r²SCAN with HSE06 band edges run on largely disordered AuTi on a-HfSiO4, with 7 interfacial O atoms per nm² (remark: a learned potential made the glass; doubtful) finished: hole barrier height = 4.167 eV
r²SCAN+rVV10 with HSE06 band edges run on monoclinic Ca3V2O8 (100)/orthorhombic Gd3GaO6 (110) interface (remark: 4f levels left out) finished: VBM of the film relative to the substrate = -0.29 eV, CBM of the film relative to the substrate = -0.61 eV
r²SCAN+rVV10 run on rhombohedral AlF3 (10-11)/orthorhombic Te2SO7 (010) interface finished: W_sep = 0.50 J/m2, d_min (film–substrate) = 1.90 Å, interface dipole = 2.47 eV
r²SCAN with HSE06 band edges run on Ni3B/SiGe (100) contact (remark: this method failed its lab check) finished: electron barrier height = 0.72 eV, hole barrier height = 0.31 eV
DFT (r2SCAN) run on As in place of Si at the interface of SiO2 on Si(110), graded model, 1.59×10¹⁴ per cm² (remark: another sort of site lies lower; a nearly equal site gives another shift; energies inside the oxide are probably several eV too high; an idealized interface; this method failed its lab check) finished: energy on the substitutional site in the interior of Si relative to the main interface site = -0.02 eV, energy on the substitutional site in the fifth atomic layer of Si relative to the main interface site = 0.01 eV, E_rel (substitutional, Si atomic layer 2, main interface site = 0) = 0.00 eV, total energy with the impurity replacing Si in the first atomic layer of Si minus that with it at the main interface site = 1.24 eV, energy difference between the O-substitutional interface site and the main interface site (former minus latter) = -0.17 eV, E(O site, bulk SiO2) − E(main interface site) = 0.97 eV
DFT (r2SCAN) run on crystalline HfTi on a-ZrO2, with 7 interfacial O atoms per nm² (remark: a learned potential made the glass; this method failed its lab check) finished: eWF = 3.766 eV
dielectric-dependent PBE0 run on a-Zn0.6Ba0.4O on GaN (remark: a learned potential made the glass) finished: calculated Eg (insulator) = 3.999 eV
r²SCAN+rVV10 run on rhombohedral LaCuO2 (01-12)/monoclinic NdCuS2 (110) interface finished: W_sep = 1.08 J/m2, d_min (film–substrate) = 2.33 Å, interface dipole = -0.63 eV